| Formula | Symmetry | System | Functional | Remark | Result | lab value |
|---|---|---|---|---|---|---|
| Bi2Te3-type In2Te3 | - | - | PBE+D3(BJ) | - | electronic DOS in a window of about ±0.2 eV centered on the Fermi energy 0.269 states/eV per atom | - |
| Mg4In2SbAs | P4/mmm | - | DFT-PBEsol | doubtful | electronic DOS in a window of about ±0.2 eV centered on the Fermi energy 0.443 states/eV per atom | - |
| AsAlNSb | P3m1 | with the lattice vectors of InAlNSb | DFT-PBEsol | - | electronic DOS in a window of about ±0.2 eV centered on the Fermi energy 0.336 states/eV per atom | - |
| FeCoPtNi | Pmmm | - | WC | - | electronic DOS in a window of about ±0.2 eV centered on the Fermi energy 0.706 states/eV per atom; Fermi-surface average of vF 3.450 10⁵ m/s; electron spin polarization in an energy window around EF -37.48 %; highest spin magnetic moment among all atomic sites 2.865 μB | - |
| W2MoGe3Si3 | I4mm | -1% biaxial strain in the (001) plane | revTPSS | - | electronic DOS in a window of about ±0.2 eV centered on the Fermi energy 0.173 states/eV per atom; strain energy 4.464 meV atom⁻¹; ⟨σ∥⟩ (tension positive) -5.044 GPa | - |
| Ru2Co3Ni3 | P4mm | - | DFT-PBEsol | - | electronic DOS in a window of about ±0.2 eV centered on the Fermi energy 1.437 states/eV per atom; electron spin polarization in an energy window around EF -13.25 %; highest spin magnetic moment among all atomic sites 1.686 μB | - |
| RuSe2 | P-3m1 | - | DFT (LDA) | - | electronic DOS in a window of about ±0.2 eV centered on the Fermi energy 1.174 states/eV per atom; Fermi-surface average of vF 3.074 10⁵ m/s; total energy with respect to the pyrite-type structure 330.5 meV atom⁻¹; modulus of rigidity (Hill average) 19.64 GPa; polycrystalline Young's modulus (Hill) 54.48 GPa | - |
| Mn5Co3N2 | Pmm2 | [010], [100] shear strain component = +3.6% | DFT (LDA) | doubtful | electronic DOS in a window of about ±0.2 eV centered on the Fermi energy 0.813 states/eV per atom; electron spin polarization in an energy window around EF 29.92 %; highest spin magnetic moment among all atomic sites 2.611 μB; strain energy 5.053 meV atom⁻¹; shear stress component 4.632 GPa | - |
| SnHgSeTe | Pmm2 | uniaxial [010] strain of +4.5% | DFT (r2SCAN) | - | electronic DOS in a window of about ±0.2 eV centered on the Fermi energy 0.204 states/eV per atom; Fermi-surface average of vF 6.901 10⁵ m/s; σ_uniaxial (tensile > 0) 3.078 GPa | - |
| HfSnS2Se2 | - | 2D slab, in-plane εxx = εyy = -0.8% | DFT-PBEsol | - | electronic DOS in a window of about ±0.2 eV centered on the Fermi energy 0.151 states/eV per atom; strain energy 1.420 meV atom⁻¹; avg. in-plane σ2D (tension > 0) -0.663 N/m | - |
| Pt2Ni2GeSi3 | Pm | uniaxial [100] strain of -2% | DFT-PBE | - | electronic DOS in a window of about ±0.2 eV centered on the Fermi energy 0.277 states/eV per atom; strain energy 3.781 meV atom⁻¹; σ_uniaxial (tensile > 0) -4.147 GPa | - |
| Hf2Ti3CN4 | R3m | - | DFT-PBE | - | electronic DOS in a window of about ±0.2 eV centered on the Fermi energy 0.354 states/eV per atom | - |
| BiTaTe4 | P-6m2 | - | DFT (LDA) | - | electronic DOS in a window of about ±0.2 eV centered on the Fermi energy 0.900 states/eV per atom | - |
| Mn2CoPdGe2 | P-6m2 | - | DFT-PBEsol | - | electronic DOS in a window of about ±0.2 eV centered on the Fermi energy 0.749 states/eV per atom; electron spin polarization in an energy window around EF -15.64 %; highest spin magnetic moment among all atomic sites 2.744 μB | - |
| Ga4NAs3 | Cmmm | P = 12 GPa | WC | - | electronic DOS in a window of about ±0.2 eV centered on the Fermi energy 0.342 states/eV per atom | - |
| Mg2Zn | P-62m | - | revPBE | - | electronic DOS in a window of about ±0.2 eV centered on the Fermi energy 0.355 states/eV per atom; relative energy E_rel (reference: P-6m2 structure) -22.08 meV atom⁻¹ | - |
| HfTiN2 | P4/mmm | - | PW91+SOC | - | electronic DOS in a window of about ±0.2 eV centered on the Fermi energy 0.399 states/eV per atom; Fermi-surface average of vF 7.535 10⁵ m/s | - |
| CsCuSnN2 | P-4m2 | - | r2SCAN+rVV10 | doubtful | electronic DOS in a window of about ±0.2 eV centered on the Fermi energy 0.188 states/eV per atom | - |
| orthorhombic Cu2GeSe3 | Imm2 | +1% equibiaxial strain in (001), other strain components zero | DFT (LDA) | - | electronic DOS in a window of about ±0.2 eV centered on the Fermi energy 0.176 states/eV per atom; strain energy 2.227 meV atom⁻¹; ⟨σ∥⟩ (tension positive) 1.622 GPa | - |
| PtPbCSn | P3m1 | P = 12 GPa | RPBE | - | electronic DOS in a window of about ±0.2 eV centered on the Fermi energy 0.435 states/eV per atom | - |
| TaN | P-62m | - | DFT-PBE | - | electronic DOS in a window of about ±0.2 eV centered on the Fermi energy 0.099 states/eV per atom; modulus of rigidity (Hill average) 182.0 GPa; polycrystalline Young's modulus (Hill) 456.0 GPa; second-order elastic constant C11 523.9 GPa; second-order elastic constant C12 207.7 GPa; second-order elastic constant C13 163.2 GPa | Young's modulus 575.65 GPa (ε, 293 K) |
| monoclinic BaBiO3 | C2/m | - | DFT-PBEsol | doubtful | electronic DOS in a window of about ±0.2 eV centered on the Fermi energy 0.044 states/eV per atom | - |
| Sn2CdZnO4 | P4/mmm | - | PW91 | - | electronic DOS in a window of about ±0.2 eV centered on the Fermi energy 0.172 states/eV per atom | - |
| TaW2Mo2 | C2/m | -0.8% equibiaxial strain in (001) | DFT (r2SCAN) | - | electronic DOS in a window of about ±0.2 eV centered on the Fermi energy 0.410 states/eV per atom; strain energy 2.861 meV atom⁻¹; ⟨σ∥⟩ (tension positive) -3.555 GPa | - |
| Ni3Ir | Pmm2 | with the lattice vectors of Ru3Ir | AM05 | - | electronic DOS in a window of about ±0.2 eV centered on the Fermi energy 1.948 states/eV per atom; Fermi-surface average of vF 1.664 10⁵ m/s; electron spin polarization in an energy window around EF -55.28 %; highest spin magnetic moment among all atomic sites 0.806 μB | - |
| K2PdF4 | I4/mmm | -2% biaxial strain in the (001) plane | DFT-PBEsol | - | electronic DOS in a window of about ±0.2 eV centered on the Fermi energy 0.255 states/eV per atom | - |
| SnZrSSe3 | Pm | with the lattice vectors of SnPtSSe3 | r2SCAN+D3(BJ) | - | electronic DOS in a window of about ±0.2 eV centered on the Fermi energy 0.110 states/eV per atom | - |
| Ge2Ga2Te5 | P-3m1 | - | revTPSS | doubtful: the k-mesh, or the interpolation on it, may be too coarse | electronic DOS in a window of about ±0.2 eV centered on the Fermi energy 0.334 states/eV per atom | - |
| Pd2ScHg | Fm-3m | - | DFT-PBE | - | electronic DOS in a window of about ±0.2 eV centered on the Fermi energy 0.597 states/eV per atom | - |
| Bi2RuFeO6 | C2/m | at 3 GPa | DFT (LDA) | - | electronic DOS in a window of about ±0.2 eV centered on the Fermi energy 0.731 states/eV per atom; electron spin polarization in an energy window around EF -33.92 %; highest spin magnetic moment among all atomic sites 3.086 μB | - |
| Mn2SeTe | - | 2D slab | DFT-PBE | - | electronic DOS in a window of about ±0.2 eV centered on the Fermi energy 0.553 states/eV per atom; electron spin polarization in an energy window around EF 43.24 %; highest spin magnetic moment among all atomic sites 1.510 μB | - |
| rock salt SiC | - | - | DFT-PBE | - | electronic DOS in a window of about ±0.2 eV centered on the Fermi energy 0.151 states/eV per atom; Fermi-surface average of vF 4.962 10⁵ m/s; relative energy E_rel (reference: R3m structure) 737.4 meV atom⁻¹ | - |